First-principles data

Crystal; Space group; Method; Result; experiment
NaPd3Se4; Pm-3n, #223; r²SCAN; "volumetric mass density 6.49 g/cc; formation energy ΔEcp relative to the most competing phases 112 meV atom⁻¹; cohesive energy (E_coh) 3.38 eV atom⁻¹; DOS at the Fermi level 0.57 per eV per atom"; -
La2SnTe; P4/mmm, #123; r²SCAN; "volumetric mass density 6.20 g/cc; formation energy ΔEcp relative to the most competing phases 7 meV atom⁻¹; cohesive energy (E_coh) 4.77 eV atom⁻¹; DOS at the Fermi level 0.25 per eV per atom"; -
InSi2P; Pmn21; r²SCAN+rVV10; "volumetric mass density 3.71 g/cc; cohesive energy (E_coh) 4.09 eV atom⁻¹"; -
HgBeTe2; I-42d, #122; r²SCAN; "volumetric mass density 6.85 g/cc; formation energy ΔEcp relative to the most competing phases 19 meV atom⁻¹; cohesive energy (E_coh) 2.51 eV atom⁻¹"; -
MgBe2P2; P-3m1; r²SCAN+rVV10; "volumetric mass density 2.44 g/cc; formation energy ΔEcp relative to the most competing phases -89 meV atom⁻¹; cohesive energy (E_coh) 3.92 eV atom⁻¹"; -
MgGeP2; P-4m2, #115; r²SCAN; "volumetric mass density 3.00 g/cc; formation energy ΔEcp relative to the most competing phases 72 meV atom⁻¹; cohesive energy (E_coh) 3.42 eV atom⁻¹"; MgGeP2 (sphalerite, F-43m): density 2.92 g/cm³ (298 K, X-ray)
La2AlI3; P-6m2; r²SCAN; "volumetric mass density 4.88 g/cc; formation energy ΔEcp relative to the most competing phases 19 meV atom⁻¹; cohesive energy (E_coh) 3.93 eV atom⁻¹; DOS at the Fermi level 0.22 per eV per atom"; -
Hf3TeS5; P31m, #157; r²SCAN+rVV10; "volumetric mass density 6.22 g/cc; formation energy ΔEcp relative to the most competing phases 14 meV atom⁻¹; cohesive energy (E_coh) 5.87 eV atom⁻¹"; -